DFT results

Q: What does PET-OMAD-S+D3(BJ) (machine-learned potential) give for BaCl2 [P-62m]?
A: The G<sub>VRH</sub> is 16.92 GPa, the Young's modulus (Voigt–Reuss–Hill average) is 44.61 GPa, the E − E(Pnma) is 1.29 meV per atom, the VRH Poisson's ratio is 0.318, the longitudinal acoustic velocity (polycrystalline average) is 3.868 km/s and the isotropic aggregate V<sub>S</sub> is 1.998 km/s.

Q: What does PET-OMAD-S (machine-learned potential) give for MgSiAs<sub>2</sub> (magnesium silicon arsenide) [Pna2<sub>1</sub>, No. 33]?
A: The G<sub>VRH</sub> is 25.42 GPa, the Young's modulus (Voigt–Reuss–Hill average) is 66.75 GPa, the VRH Poisson's ratio is 0.313, the longitudinal acoustic velocity (polycrystalline average) is 5.108 km/s, the isotropic aggregate V<sub>S</sub> is 2.666 km/s and the θ<sub>D</sub> from the mean sound velocity is 310.2 K.

Q: What does SevenNet-0 (machine-learned potential) give for MgPdTe<sub>4</sub> [P2<sub>1</sub>/c, No. 14]?
A: The G<sub>VRH</sub> is 7.65 GPa, the Young's modulus (Voigt–Reuss–Hill average) is 21.63 GPa, the VRH Poisson's ratio is 0.414, the longitudinal acoustic velocity (polycrystalline average) is 2.820 km/s, the isotropic aggregate V<sub>S</sub> is 1.080 km/s and the θ<sub>D</sub> from the mean sound velocity is 121.5 K.

Q: What does PET-OMat-S (machine-learned potential) give for InBPAs [Ima2, No. 46]?
A: The G<sub>VRH</sub> is 42.50 GPa, the Young's modulus (Voigt–Reuss–Hill average) is 108.8 GPa, the max. Γ phonon freq. (computed cell) is 582.8 1/cm, the total energy with respect to the Pm-ordered phase is 0.034 meV per atom, the VRH Poisson's ratio is 0.281 and the estimated Vickers hardness (empirical correlation) is 6.417 GPa.

Q: What does SevenNet-l3i5 (machine-learned potential) give for Ti3InO6 [R3]?
A: The G<sub>VRH</sub> is 46.01 GPa, the Young's modulus (Voigt–Reuss–Hill average) is 122.1 GPa, the elastic stiffness constant C<sub>11</sub> is 202.5 GPa, the elastic stiffness constant C<sub>12</sub> is 97.14 GPa, the elastic stiffness constant C<sub>13</sub> is 78.74 GPa and the elastic stiffness constant C<sub>33</sub> is 156.9 GPa.

Q: What does SevenNet-l3i5 (machine-learned potential) give for CsAlSiO<sub>4</sub> [P6<sub>3</sub>, No. 173]?
A: The G<sub>VRH</sub> is 43.96 GPa, the Young's modulus (Voigt–Reuss–Hill average) is 108.3 GPa, the elastic stiffness constant C<sub>11</sub> is 110.6 GPa, the elastic stiffness constant C<sub>12</sub> is 33.34 GPa, the elastic stiffness constant C<sub>13</sub> is 37.81 GPa and the elastic stiffness constant C<sub>33</sub> is 182.2 GPa.

Q: What does DFT (r2SCAN) give for MgTe [Fm-3m]?
A: The G<sub>VRH</sub> is 34.22 GPa, the Young's modulus (Voigt–Reuss–Hill average) is 83.75 GPa and the E − E<sub>WZ</sub> is 76.12 meV per atom.

Task: estimate the Stillinger-Weber (force field) result for HgZn<sub>5</sub>S<sub>4</sub>Se<sub>2</sub> [Cm, No. 8].
Answer: G<sub>VRH</sub> 31.18 GPa, Young's modulus (Voigt–Reuss–Hill average) 82.84 GPa, VRH Poisson's ratio 0.328, longitudinal acoustic velocity (polycrystalline average) 4.854 km/s, isotropic aggregate V<sub>S</sub> 2.454 km/s and θ<sub>D</sub> from the mean sound velocity 293.4 K

Task: estimate the MACE-MPA-0 (machine-learned potential) result for ScCu<sub>4</sub>In<sub>3</sub>O<sub>8</sub> [C2/m, No. 12].
Answer: G<sub>VRH</sub> 33.57 GPa, Young's modulus (Voigt–Reuss–Hill average) 91.67 GPa, VRH Poisson's ratio 0.365, longitudinal acoustic velocity (polycrystalline average) 5.270 km/s, isotropic aggregate V<sub>S</sub> 2.429 km/s and θ<sub>D</sub> from the mean sound velocity 337.4 K

Q: What does DFT (LDA) give for Cd<sub>2</sub>HgSe<sub>3</sub> [P3m1, No. 156] (remark: doubtful)?
A: The G<sub>VRH</sub> is 14.45 GPa, the Young's modulus (Voigt–Reuss–Hill average) is 39.94 GPa, the elastic stiffness constant C<sub>11</sub> is 80.83 GPa, the elastic stiffness constant C<sub>12</sub> is 47.64 GPa, the elastic stiffness constant C<sub>13</sub> is 41.14 GPa and the elastic stiffness constant C<sub>33</sub> is 85.80 GPa.

Task: estimate the DFT-PBEsol result for Y<sub>2</sub>ScAlN<sub>4</sub> [P2/m, No. 10].
Answer: G<sub>VRH</sub> 117.6 GPa, Young's modulus (Voigt–Reuss–Hill average) 292.1 GPa, VRH Poisson's ratio 0.242, longitudinal acoustic velocity (polycrystalline average) 8.111 km/s and isotropic aggregate V<sub>S</sub> 4.731 km/s

Q: What does MEAM (force field) give for MnFeCo [I4mm]?
A: The G<sub>VRH</sub> is 56.50 GPa, the Young's modulus (Voigt–Reuss–Hill average) is 153.1 GPa and the max. Γ phonon freq. (computed cell) is 254.2 1/cm.